Crystal; Symmetry; System; Theory; Computed VBM–CBM gap [eV]
yttrium scandium indium nitride (Y3Sc2InN6); C2/m, #12; ε = +3.6% along [010], all other strain components zero; HSE; 1.67